DFT results

Task: estimate the DD-RSH-CAM result for K2LiInCl6 [P-3m1].
Answer: computed VBM–CBM gap 7.14 eV

Task: estimate the SevenNet-0 (machine-learned potential) result for CdSiF6 [Fm-3m].
Answer: ΔH_f -2.76 eV/atom

Task: estimate the PET-OMat-S (machine-learned potential) result for Zr3PtGa5 [P-62m].
Answer: ΔH_f -0.65 eV/atom

Q: What does vdW-DF3-opt2 give for Cs2CaI2Cl2 [I4/mmm]?
A: The volume per atom is 44.7 Å³/atom.

Task: estimate the PET-OMat-S (machine-learned potential) result for Ta4CoGe [I422].
Answer: volume per atom 16.3 Å³/atom

Task: estimate the HSE06 hybrid DFT result for Pt3Ni2Au [P4/mmm] (P = 2.5 GPa) (remark: doubtful; without LO-TO splitting).
Answer: highest Γ-point phonon frequency 255 cm⁻¹

Q: What does DFT-LDA give for Y2AsN [P4/mmm]?
A: The volume per atom is 18.7 Å³/atom.

Q: What does DFT-LDA give for Rb3Ag2I5 [Immm] (remark: doubtful)?
A: The direction-averaged hole mass m_h (harmonic mean) is 0.770 mₑ.

Q: What does GGA-PBEsol give for H4PbNCl3 [R3]?
A: The volume per atom is 18.9 Å³/atom.

Task: estimate the MACE-MPA-0 (machine-learned potential) result for Ir2CuZn [P4mm].
Answer: ΔH_f -0.04 eV/atom

Q: What does optB88-vdW give for TlSe-type KInS2 [I4/mcm]?
A: The effective mass of electrons is 0.30 mₑ.

Q: What does AM05 give for chalcopyrite cadmium tin diarsenide (+1.6% (110) biaxial strain)?
A: The volume per atom is 28.8 Å³/atom.